{"formula": "a-GaZnO (Ga:Zn = 2:1)", "case": "Zn atom (neighbours O at 1.91, 1.94, 1.98 and 2.02 Å; nearest metal Zn at 2.94 Å; 4.19 Å from the defect) at an O vacancy (charge +1; the missing O was bonded to 2 Ga and 2 Zn; nearest metals Zn at 1.8 Å, Zn at 1.8 Å, Ga at 2.1 Å, Ga at 2.4 Å and Ga at 3.5 Å)", "xc": "HSE06 on r2SCAN geometries", "remark": "a learned potential made the glass; this form is never the stable one in HSE06", "net s spin on the atom (in its PAW sphere) [electrons]": 0.006, "net p spin on the atom (in its PAW sphere) [electrons]": 0.004, "net d spin on the atom (in its PAW sphere) [electrons]": 0.000}
{"formula": "F/RuAl(110) (Al–Ru-terminated surface)", "case": "4 F* per cell, areal density 5.3 nm⁻², weakest-binding F at its minimum-energy site, other F* staying adsorbed", "xc": "rev-vdW-DF2", "largest displacement of a host atom (in the cell, from all its F atoms together) [Å]": 0.22, "strain energy of the host lattice (in the cell, from all its F atoms together) [eV]": 0.70}
{"formula": "monoclinic zirconium(IV) oxide", "case": "Ca_Zr–N_O complex, charge +2, spin 1/2, on the O site with 3 Zr at a mean 2.09 Å, about C1 symmetry, nucleus: Zr with 7 O at 2.04 to 2.32 Å, 3.12 Å from the atom with the most spin", "xc": "r2SCAN on HSE06 geometries", "remark": "the isotropic part is numerically unsure by about 3 MHz; the isotropic part lacks core polarization; in a test radical the isotropic part was over 25% off the all-electron value", "isotropic ⁹¹Zr hyperfine coupling a [MHz]": -14.6}
{"formula": "reaction Si3H8* → SiH3SiH2* + SiH3* on Si-terminated IrSi(011) (axes b < a < c) precovered with 4.4 PF3 per nm²", "case": "slab cell with a surface area of 1.57 nm²", "xc": "optB88-vdW//rev-vdW-DF2", "remark": "the same calculation in rev-vdW-DF2 missed its lab check on clean surfaces' barriers; it binds differently on the clean surface; the clean surface's value is doubtful; further bonds break past the saddle", "energy of the transition state less that on the clean surface, both relative to the gas [eV]": 1.70}
{"formula": "wurtzite AlN co-doped with Be (8.33% of cation sites) and Si (8.33% of cation sites)", "case": "zero stress, one Al40Be4Si4N48 SQS supercell, best unconstrained minimum-energy path found for switching 48 f.u.", "xc": "HSE06 on r2SCAN+rVV10 geometries", "calculated band gap (at the transition state) [eV]": 4.9}
{"formula": "OH-terminated α-cristobalite SiO2(101) with 4.9 OH nm⁻² as single silanols", "case": "reaction O-H* + AlBr3 → O-AlBr2* + HBr (first ligand exchange), A_cell = 1.63 nm²", "xc": "transition-state theory on HSE06-D3(BJ)//r2SCAN+rVV10 with a ωB97M-V cluster correction", "remark": "r2SCAN+rVV10 missed its lab check on barriers; a lower path may exist; this method's largest rise lies between other states", "log10 of the rate constant of crossing the barrier in s⁻¹ (from the adsorbed state, 100 °C)": 3.6, "log10 of the rate constant of crossing the barrier in s⁻¹ (from the adsorbed state, 200 °C)": 5.3, "log10 of the rate constant of crossing the barrier in s⁻¹ (from the adsorbed state, 300 °C)": 6.5, "log10 of the rate constant of crossing the barrier in s⁻¹ (from the adsorbed state, 400 °C)": 7.3}
{"formula": "hydroxylated monoclinic HfO2(-111), with 2.3 terminal OH and 2.3 bridging OH per nm²", "case": "Cl atom (in Cl5W; bonded to W; Cl-W 2.28 Å; one of 2 alike) of reacted WCl6 (split into Cl5W (on Hf and O) and Cl (on Hf)), coverage 0.76 per nm²", "xc": "PBEsol ΔSCF on r2SCAN+rVV10 geometries", "remark": "its lab check passed, but had no case like this; other products may be lower; less sure, as electrons probably drifted into a level that the hole pulls down", "core-level Cl 2p3/2 binding energy (from the vacuum level of the adsorbate-free surface, calibrated to one measured line) [eV]": 204.34}
{"formula": "Si/Ti-terminated Ti5Si3(0001) with adsorbed SiClF2", "xc": "r2SCAN+rVV10//rev-vdW-DF2", "remark": "the same calculation in rev-vdW-DF2 missed its lab check; run without spin, with rev-vdW-DF2's change with spin added; the program warned about an electronic state", "formation energy (against HF(g), SiH4(g), HCl(g) and H2(g)) [eV]": -5.61}
{"formula": "polar o-ZrO2 co-doped with cation-site La (6.25%) and anion-site F (3.12%)", "case": "fully relaxed, one Zr30La2O62F2 SQS, uniform shift-across (SA) switching path through Pbcm, O passing through the cation planes", "xc": "r2SCAN+rVV10", "mean travel of the anions relative to the cations [Å]": 0.733, "effective charge of an anion over its travel [e]": -1.96}
{"formula": "amorphous In-Zn oxide (In:Zn = 2:1)", "case": "O atom (bonded to 2 In and 1 Zn; 2.88 Å from the defect) at interstitial H (charge -1; as a hydroxyl; nearest metals In at 2.4 Å, In at 2.6 Å, Zn at 2.7 Å, Zn at 2.7 Å and In at 2.8 Å)", "xc": "r²SCAN", "remark": "such values missed their lab check; a learned potential made the glass; it may ionize in a larger cell; metals trap two of the electrons, and in HSE06 such forms are almost never as stable as charge +1", "quadrupole coupling C_Q of ¹⁷O [MHz]": 3.57, "field-gradient asymmetry η": 0.11}
{"formula": "Ir(hfac)(CO)2 adsorbed on Ir(111) precovered with 11.2 Al per nm²", "case": "1.61 nm² cell, hfac: hexafluoroacetylacetonate", "xc": "RPBE//rev-vdW-DF2", "remark": "the same calculation in rev-vdW-DF2 missed its lab check on clean surfaces; the surface itself rearranges; it may split as it lands; the search may have missed a lower arrangement of the layer", "adsorption energy (negative if bound) [eV]": -3.65}
{"formula": "hydroxylated β-Ga2O3(010) at a terminal OH coverage of 5.8 nm⁻² and a bridging OH coverage of 5.8 nm⁻²", "case": "C atom (in C11H25HfN3; bonded to 3 H and N; C-N 1.47 Å) of reacted HfCp(NMe2)3 (turned into C11H25HfN3 (with H2 from the slab, on O)), at a coverage of 0.73/nm²", "xc": "PBEsol ΔSCF on r2SCAN+rVV10 geometries", "remark": "not checked against measurements; other products may be lower", "core-level C 1s binding-energy shift (relative to C bonded to 3 H and N in gaseous HfCp(NMe2)3) [eV]": 0.87}
{"formula": "bulk InP (F-43m) in which 3.12% of the indium sites are occupied by scandium (impurity density 6.1×10²⁰ cm⁻³)", "case": "neutral dopants in a periodic supercell, lattice constants fixed at the undoped r2SCAN+rVV10 values, without SOC", "xc": "TASK on r2SCAN geometries", "remark": "the same calculation in HSE06 missed its lab check", "calculated change in the band gap on doping (between the host-like band edges) [eV]": 0.128}
{"formula": "a single Mo adatom on Al(111) under 3% of biaxial tension", "xc": "RPBE", "remark": "the same calculation in r2SCAN+rVV10 missed its lab check on metal adatoms; functionals disagree on its spin", "adsorption energy from the free atom (negative if bound) [eV]": -3.197}
{"formula": "hafnium zirconate (HfZrO4)", "sg": "#7", "case": "W_Hf–V_Hf complex, polar orthorhombic phase, Hf and Zr in alternate (001) planes, charge -3, spin 1/2, about C1 symmetry, nucleus: Zr with 7 O at 2.04 to 2.27 Å, 3.49 Å from the atom with the most spin", "xc": "r2SCAN on HSE06 geometries", "remark": "not checked against measurements", "quadrupole coupling eQVzz/h of ⁹¹Zr [MHz]": 22.5}
{"formula": "Bi/Sc co-doped SrTiO3 perovskite (4 Bi replacing Sr and 4 Sc replacing Ti per 8 f.u.)", "case": "SQS (one configuration), zero-stress relaxation, space group Cc", "xc": "r2SCAN+rVV10", "remark": "not checked against measurements", "effective coordination number of Bi": 5.2, "largest displacement of Bi from its ideal site [Å]": 0.68, "mean bond length of Ti [Å]": 1.934, "shortest bond of Ti [Å]": 1.819, "effective coordination number of Ti": 5.2, "largest displacement of Ti from its ideal site [Å]": 0.26}
{"formula": "added hydrogen atom in amorphous W2C", "case": "mean of per-cell values, not corrected for tunneling", "xc": "r2SCAN + harmonic transition-state theory", "remark": "not checked against measurements; for H in metallic glasses such barriers are mostly above the measured ones; a learned potential made the glass; may be off by several orders of magnitude", "log10 of the diffusivity in m²/s (25 °C)": -22.0, "log10 of the diffusivity in m²/s (100 °C)": -18.9, "log10 of the diffusivity in m²/s (400 °C)": -13.3}
{"formula": "wurtzite ZnO:Y with 4.17% cation-site substitution and 2.08% of cation sites vacant for charge compensation", "case": "fully relaxed, one Zn45Y2O48 SQS, uniform switching through the layered hexagonal (P6_3/mmc) structure", "xc": "DFT-LDA", "remark": "includes an atom's hop to another site", "spontaneous polarization (half the charge switched along c) [μC/cm²]": 88.1}
{"formula": "Ta(CH3)3Cl2* → Ta(CH3)2Cl2* + CH3* step on Si-terminated TaSi2(10-12) already holding 6.5 CH3* per nm²", "case": "slab cell with a surface area of 1.53 nm²", "xc": "optB88-vdW//rev-vdW-DF2", "remark": "the same calculation in rev-vdW-DF2 missed its lab check on clean surfaces' barriers; the surface itself rearranges; the layer rearranges into a higher form than its reference, and a lower one may exist", "activation barrier from the adsorbed reactant [eV]": 1.49, "energy of the transition state relative to the gas-phase reactant [eV]": 0.84}
{"formula": "hydrolytic cleavage of the silicon–germanium bond of the SiGe model compound Si(GeH3)(OH)2-GeH3 by H2O in an aqueous medium", "case": "no further explicit solvent waters, etchant at 1 M, direct pathway, no adduct", "xc": "ωB97M-V/SMD//B3LYP-D4", "remark": "this method missed its lab check; ωB97M-V's barriers for Ge and SiGe are far above those from measured etch rates", "Gibbs energy barrier at 25 °C (largest rise from the reactants or any minimum reached first) [kJ/mol]": 123.0, "log10 of the Eyring rate per bond in s⁻¹ (25 °C, in pure water)": -8.8}
{"formula": "zirconium(IV) silicate (ZrSiO4)", "sg": "#141", "case": "La_Zr–H_i complex, charge -1, spin 1/2, about C1 symmetry, nucleus: La with 8 O at 2.31 to 2.57 Å, part of the defect, 3.74 Å from the atom with the most spin", "xc": "HSE", "remark": "this charge is never the stable one", "net spin on the atom (in its Voronoi cell) [electrons]": 0.002, "net d spin on the atom (in its PAW sphere) [electrons]": 0.001, "net f spin on the atom (in its PAW sphere) [electrons]": 0.001}
{"formula": "diamond cubic elemental silicon", "case": "Au_Si–Li_i complex, charge +1, spin 3/2, about C3v symmetry, nucleus: Au with 4 Si at 2.42 to 2.47 Å and 1 Li at 2.47 Å, part of the defect and with the most spin", "xc": "r2SCAN on HSE06 geometries", "remark": "the ground state is unsure", "net spin on the atom (in its Voronoi cell) [electrons]": 0.419}
{"formula": "low-k organosilicate glass (SiCOH) with a 1:1 CH3:Si ratio (Si22C22O33H66 supercell)", "case": "one Cl2 molecule, at the migration bottleneck of one glass model, centred 2.22 Å from the nearest atom before gas insertion, tightest contact 2.73 Å from guest Cl to host H", "xc": "PBE0-D3(BJ) on r2SCAN+rVV10 geometries", "remark": "not checked against measurements; the glass is a bond-switching model; for the intact gas, which may also react with the glass; what the saddle joins is unconfirmed; the barrier is only a lower bound for its path; a lower path may be missing", "barrier to permeation (highest point of the easiest path through the glass, relative to the free gas) [eV]": 0.09, "barrier to diffusion (highest point of the easiest path through the glass, relative to the lowest site) [eV]": 0.37}
{"formula": "a-InGaZnO4 (cooling rate 3 K/ps)", "case": "H atom (neighbours Zn at 1.65 Å (which has 3 O), Zn at 1.89 Å (4 O); nearest O at 2.58 and 2.71 Å) at an O vacancy holding one H (charge -1; as H on metal; the missing O was bonded to 2 Ga and 2 Zn; nearest metals Ga at 1.6 Å, Zn at 1.7 Å, Zn at 2.0 Å, Ga at 2.5 Å and Zn at 3.4 Å)", "xc": "r²SCAN", "remark": "such values missed their lab check, which had only other elements; a learned potential made the glass; it may ionize in a larger cell; metals trap two of the electrons, and in HSE06 such forms are almost never as stable as charge +1", "quadrupole coupling C_Q of ²H [MHz]": 0.064, "field-gradient asymmetry η": 0.12}